1. a free-standing (101) film of 4 cation layers cut from polar orthorhombic (Pca21) HfO2, polar axis c, with 1 × (F⁻ added on the positive face and O replaced by F on the negative face) per 36 Å² cell: PBEsol on r2SCAN+rVV10 geometries (remark: not checked against measurements; the bare film is only metastable) energy change from the bare film (per pair of charges put on the faces, taking up HF and giving off H2O, negative if favorable) -3.451 eV
2. free-standing (100) slab of polar orthorhombic (Pca21) Hf$_{0.5}$Zr$_{0.5}$O$_2$ with 6 cation layers, polar axis c, Hf and Zr in alternate planes, with 1 NH3 taken up on each face per 26 Å² cell: PBEsol on r2SCAN+rVV10 geometries (remark: not checked against measurements; the bare film is only metastable) energy change from the bare film (per NH3 taken up, negative if favorable) -1.250 eV
3. free-standing (101) slab of polar orthorhombic (Pca21) ZrO$_2$ with 8 cation layers, polar axis c, with 4 H2O taken up on each face and 1 × (H⁺ taken off on the positive face and H⁺ added on the negative face) per 37 Å² cell: r2SCAN on r2SCAN+rVV10 geometries (remark: not checked against measurements; the bare film is only metastable) energy change from the bare film (per cell, taking up H2O, negative if favorable) -11.127 eV